We ran r2SCAN+D3(BJ) on trigonal Sn3S2Se4 [P-3m1] (P-3m1 atomic arrangement with 33% mixed pairs) and found that its volume is 25.2 Å³/atom.

We ran r2SCAN on Co5In2Ni [R3m] (-2% biaxial strain in the (10-10) plane) and found that its volume is 13.7 Å³/atom.

We ran LDA on Zr2Co3NiSi4 [P-4m2] and found that its volume is 12.9 Å³/atom.

When α-elemental nitrogen [Pa-3] (pressurized to 4 GPa) is calculated with r2SCAN+D3(BJ), the volume is 14.5 Å³/atom.

We ran rev-vdW-DF2 on monoclinic SnPbSSe [Pm] and found that its volume is 26.9 Å³/atom.

When monoclinic Cu4SnPbS4Se2 [Cm] is calculated with r2SCAN, the volume is 21.6 Å³/atom.

We ran PBEsol on rhombohedral Rh2Pt3Cu2 [R3m] and found that its volume is 13.7 Å³/atom.

We ran HSE06 on cubic LiPtSn [F-43m] and found that its volume is 19.4 Å³/atom.